Simulation summary

a collision-limit estimate on r²SCAN-D4//PBE0-D3(BJ) with Lindemann falloff run on the gas-phase reaction BCl3 → BCl2 + Cl (remark: not checked against measurements) finished: log₁₀ kub (s⁻¹), upper bound at T = 300 °C and p(N2) = 100 Pa = -30.2
scalar-relativistic LDA run on pair of neutral K and Sc atoms in vacuum, lowest state identified, atoms colliding head-on, vs. initial relative kinetic energy (remark: not checked against measurements) finished: minimum interatomic separation R_min in a collision at 1000 eV = 0.4752 Å, minimum interatomic separation R_min in a collision at 3000 eV = 0.3113 Å
DFT (r2SCAN) run on polar orthorhombic (Pca21) Hf0.5Zr0.5O2 with Mg on 3.12% of the cation sites and compensating vacancies on 1.56% of the O sites, 0 GPa, one Zr16Hf15MgO63 quasirandom supercell, lowest of the unconstrained ferroelectric switching paths found, 32 formula units (remark: not checked against measurements; its saddle is one of uniform reversal) finished: ferroelectric switching energy barrier = 45.8 meV per formula unit
PBEsol at r²SCAN's lattice run on alpha-quartz silicon dioxide in P3_221, As-B pair (As(Si)–B(Si)), defect charge 0, C1 point symmetry (remark: the structure may be metastable in r2SCAN) finished: average distance between the defect B atom and 3 neighboring O atoms = 1.432 Å
HSE06 on r²SCAN geometries run on aluminum nitride in P6_3mc, Be substituting for Al at a prismatic stacking fault (PSF) on (11-20), displacement vector 1/2[1-101], charge state -1 (remark: not checked against measurements) finished: E_seg at the site nearest the fault plane, negative for binding = -0.151 eV
DFT (r2SCAN) run on rutile (titania), F at the O position, in the q = +1 charge state (remark: such values missed their lab check) finished: initial-state O 1s core-level shift ΔEB with respect to the perfect crystal for the atom at 4.0 Å from the defect centre = 0.20 eV, average change in oxygen 1s binding energy from its perfect-crystal value for 2 atoms 4.6 Å from the defect center (initial-state approximation) = -0.08 eV
r²SCAN+rVV10 run on one Ni atom on unsupported 1T-PtSe2 monolayer with one missing Pt atom (remark: not checked against measurements; a much deeper state that heals the lattice may be missing; a lower state that displaces an atom of the sheet isn't counted) finished: through-sheet diffusion barrier from the deepest site = 1.50 eV
HSE06 ΔSCF on r²SCAN+rVV10 geometries run on hydroxylated m-HfO2(-111) slab with 2.3 singly coordinated and 2.3 bridge-bonded OH groups per nm² of surface, N atom (bonded to 2 N, and to Hf of the surface) of intact adsorbed benzotriazole, surface coverage 0.76 nm⁻² (remark: its lab check passed, but had no case like this) finished: N 1s core ionization energy (relative to the vacuum level of the surface with no adsorbate, calibrated using one experimental peak) = 406.19 eV
LDA on r²SCAN+rVV10 geometries run on freestanding Hf0.5Zr0.5O2 membrane with (010) faces and 2 cation layers, derived from the polar oIII polymorph (Pca2_1), P ∥ c, alternating Hf/Zr planes, unpassivated (remark: not checked against measurements; the film left that phase as it relaxed, and what it became depends on the search) finished: surface excess energy per unit area relative to the parent crystal, averaged over both sides = 1.805 J m-2, E − E(bulk monoclinic P21/c) = 1539.5 meV per cation, unsigned vacuum potential jump ΔV_vac between opposite faces = 0.00 eV
DFT (PBEsol) run on polar orthorhombic (Pca2_1) Hf0.5Zr0.5O2, Ca on 3.12% of cation sites, compensating O vacancies on 1.56% of O sites, uncompensated O vacancies on 1.56% of O sites, 0 GPa, one Zr16Hf15CaO62 quasirandom supercell, spatially uniform +P to −P switching, cross-plane oxygen motion through Pbcm (remark: the same calculation in r2SCAN+rVV10 missed its lab check; real films switch at far lower fields) finished: homogeneous-switching coercive field from the path's steepest slope, forward = 17.3 MV/cm, Ec,int from the path's maximum slope, backward direction = 16.5 MV/cm
r²SCAN with HSE06 band edges run on cubic cadmium sulphide in F-43m, Zr at the Cd position, chemical potentials referenced to the elemental phases (remark: not checked against measurements) finished: ΔHf (EF = E_VBM + Eg/2) = -2.26 eV, most stable charge state with the Fermi level at midgap = 2 e
DFT (r2SCAN) run on amorphous InGaZnO4 of low density (5.53 g/cm³), Ga atom (bonded to 4 O; 3.58 Å from the defect) at interstitial H (charge -1; as H on metal; nearest metals Zn at 1.7 Å, In at 1.9 Å, Zn at 2.9 Å, In at 2.9 Å and In at 3.4 Å) (remark: such values missed their lab check; a learned potential made the glass; usually not the lowest form at this charge) finished: ⁷¹Ga NMR quadrupolar coupling parameter C_Q = 5.0 MHz, electric field gradient asymmetry parameter = 0.88
HISS run on Si_3≡Si• defect near the interface of the Al-doped HfO2/SiO2/Si(001) stack, at a depth of 0.7 Å in Si, measured from interface 4 between its lower (001) face and SiO2 (remark: one site in one model; shallow levels aren't counted) finished: thermodynamically stable charge state with the Fermi level at the Si valence band maximum = 1 e, stable defect charge at the n-type limit of the Si gap (EF = E_CBM) = -1 e
harmonic transition-state theory on rev-vdW-DF2 run on dissociation of adsorbed BO into adsorbed B and O on Al/Rh-terminated RhAl(110) (remark: this method missed its lab check on barriers) finished: log10 of the forward rate coefficient in s⁻¹ at 200 °C = -7.5, log10 of the forward rate coefficient in s⁻¹ at 300 °C = -4.2, log10 of the forward rate coefficient in s⁻¹ at 400 °C = -1.9, log10 of the backward rate constant in site⁻¹ s⁻¹ at 300 °C and unit coverages = 5.8
r²SCAN+rVV10 run on tetragonal (P42/nmc) HfO2 with Er on 6.25% of the cation sites and compensating vacancies on 1.56% of the O sites, clamped to the polar phase's (001) plane at 0% biaxial strain, in its own lowest orientation, one quasi-random Hf30Er2O63 cell (remark: this method missed its lab check; the tetragonal cell is distorted, and is tetragonal only on average; linear only in small fields) finished: mean static k value at fixed strain = 37.2, clamped static out-of-plane κ for a fourfold axis lying in the film plane = 42.6, smallest principal component of the clamped static dielectric tensor = 20.5, intermediate principal low-frequency dielectric constant at constant strain, ionic plus electronic = 35.2, largest principal static εr at constant strain = 56.0
RPBE on rescaled r²SCAN geometries run on excess carbon atom in a-Ru50Ta50, not ZPE-corrected, mean across cells (remark: not checked against measurements; a learned potential made the glass) finished: solution energy at the most stable site (per atom, from diamond) = -0.86 eV
DFT (PBEsol) run on F at the Ir(111)/α-Al2O3(0001) coincidence interface with Al-terminated α-Al2O3, 0.77 nm² of interface per solute atom, surface cell ratio 3:1, relative rotation 30°, residual Al2O3 strain -1.1% / -1.1% (remark: not checked against measurements; an idealized interface, with no sites tried inside the Al2O3; the cell's two interfaces act on each other across the thin layer) finished: segregation energy at the most stable site, relative to a substitutional site in bulk Ir (negative = favorable segregation) = -2.11 eV
DLPNO-CCSD(T)/CBS//B3LYP-D4 plus ωB97M-V/SMD solvation run on oxidation of the Si–H bond in the silicon cluster model Si(SiH3)(OH)2–H by HO2⁻ in aqueous solution, 1 M etchant, +3 explicit H2O, multi-step oxidation (remark: this method missed its lab check) finished: ΔG‡ at 25 °C (maximum rise in G from the reactants or any prior minimum) = 50.3 kJ mol⁻¹, log10 of the Eyring rate constant per bond (s⁻¹) at 25 °C and 1 M etchant = 4.0
r²SCAN+rVV10 run on MeCHO adsorbed on bare Cu2O(111), coverage 0.81 per nm², intact (remark: distant slab atoms move, so it may depend on the cell's size; the surface is metastable, as it has a lower form) finished: binding energy to the surface (negative if bound) = -1.19 eV
PBE0-D3(BJ)/SMD//B3LYP-D4 run on the aqueous oxidation of the Si-H bond of SiH-H on an edge of a ten-atom cage cut from silicon and capped with H, as on a (100) face (a cluster model of silicon) by H2O2, 3 further explicit waters, etchant at 1 mol/L, multistep oxidation (remark: this method missed its lab check) finished: ΔG‡ at 25 °C (maximum rise in G from the reactants or any prior minimum) = 123.1 kJ mol⁻¹, log10 of the Eyring rate constant per bond (s⁻¹) at 25 °C and 1 M etchant = -8.8
harmonic transition-state theory on rev-vdW-DF2 run on the reaction SiH3SiH2SiH2* → SiH3SiH2* + SiH2* on Si-terminated Mo5Si3(110) (remark: this method missed its lab check on barriers; a bond is so stretched that an adsorbate may be little more than its pieces) finished: log10 of the forward rate coefficient in s⁻¹ at 200 °C = 8.2, log10 of the forward rate coefficient in s⁻¹ at 300 °C = 9.0, log10 of the forward rate coefficient in s⁻¹ at 400 °C = 9.6
rev-vdW-DF2 run on ligand loss from adsorbed Ir(cyclo[C(CHCH3)CHCHCHCH])(chd) to give Ir(chd)* and cyclo[C(CHCH3)CHCHCHCH]* on Ir(111), chd: 1,3-cyclohexadiene (remark: this method puts whole depositions too far uphill) finished: energy change of the surface reaction, each species adsorbed on its own = -0.46 eV
PBE0-D3(BJ) run on gaseous SeH(OEt) finished: Se-H internuclear separation (center-ligand) = 1.477 Å, Se-O internuclear separation (center-ligand) = 1.791 Å, partial charge on the central Se from IAO population analysis = 0.27 e, Bader charge of the central Se atom = 0.58 e
r²SCAN with HSE06 band edges run on B-tantala in C2/c, Cu interstitial defect (remark: a lower state may be missing; less sure for a partly filled d or f shell; the host's gap is unsure) finished: ε(3+/2+) − Ev = 1.32 eV, Ec − ε(3+/2+) = 3.42 eV, ε(2+/+) − Ev = 2.40 eV, Ec − ε(2+/+) = 2.34 eV